We ran revPBE+D3 on a (110) slab of tetragonal SrCaPBr (P4/mmm) (12.3 Å film) and found that its IP is 3.16 eV.

When a (11-20) slab of trigonal Cd$_2$SeTe (P3m1) (8.9 Å film) is calculated with DFT-LDA, the IP is 5.79 eV.

We ran PBE0@PBE on a (100) slab of orthorhombic HfZrO$_4$ (Pmmn) (5.4 Å film) and found that its IP is 6.22 eV.

When a free-standing 2D crystal of monoclinic BiSbS$_3$ (Cm) (1 layer) is calculated with DFT-LDA (remark: doubtful), the IP is 6.13 eV.

When the (100) surface of InGaPAs (Pmn21) (4.1 Å film) is calculated with DFT-LDA, the IP is 5.49 eV.

When a (11-20) slab of trigonal GaAlP$_2$ (P3m1) (7.6 Å film) is calculated with HSE06+D3(BJ), the IP is 6.17 eV.

When a (11-20) slab of rhombohedral Al$_2$PAs (R3m) (15.8 Å film) is calculated with r²SCAN, the IP is 5.76 eV.

When a (010) slab of monoclinic Sc$_2$InGaN$_4$ (P2$_1$/m) (4.7 Å film) is calculated with r²SCAN, the IP is 4.29 eV.

We ran GGA-PBEsol on a (100) slab of tetragonal SrCaTi$_2$O$_6$ (I-42m) (10.8 Å film) and found that its IP is 6.33 eV.

When a (111) slab of cubic Na$_2$S (7.5 Å film) is calculated with r²SCAN, the IP is 4.17 eV.

We ran HSE on a V$_{\mathrm{C}}^{×}$ center in a sheet of GeC (32-atom cell) (remark: doubtful) and found that its IP is 5.13 eV.

When a free-standing 2D crystal of MgCdI$_4$ is calculated with DFT-LDA, the IP is 6.43 eV.

When the (100) surface of BeAgGaS3 (P-1) (14.6 Å film) is calculated with GGA-PBE, the IP is 6.21 eV.

We ran PBE+D3 on a slab cut parallel to the (11-20) plane of InGaAlAs$_3$ (about 8 Å thick (on the ordered crystal's own axes), with Sb for the outermost As) and found that its IP is 4.94 eV.

When a (110) slab of NaCl-type LiH (9.9 Å film) is calculated with LAK, the IP is 4.59 eV.

When a (11-20) slab of trigonal BAlN$_2$ (P3m1) (8.6 Å film) is calculated with MS2, the IP is 5.19 eV.

When the (11-20) surface of In5P3As2 (R3m) (8.6 Å film) is calculated with r²SCAN, the IP is 5.34 eV.

When a (001) slab of monoclinic NaBiO$_2$ (C2/c) (9.6 Å film) is calculated with GGA-PBEsol, the IP is 4.60 eV.

We ran PBE0@PBE on a sheet of SbI3 and found that its IP is 7.02 eV.

When a sheet of BiSbTe3 is calculated with HSE, the IP is 5.55 eV.

We ran vdW-DF-C09 on a free-standing 2D crystal of ε-MoO$_3$ (3 layers) and found that its IP is 8.21 eV. Experiment gives MoO3 (Pnma) an ionisation energy of 9.5 eV.

When a free-standing 2D crystal of tetragonal WS$_3$ (P4/ncc) (3 layers) is calculated with PBE+rVV10L, the IP is 5.83 eV.

We ran GGA-PBEsol on a (001) slab of α-PbO2-type GeO$_2$ (7.3 Å film) and found that its IP is 7.36 eV.

When a (110) slab of tetragonal AgInS$_2$ (4.1 Å film) is calculated with GGA-PBEsol, the IP is 6.08 eV.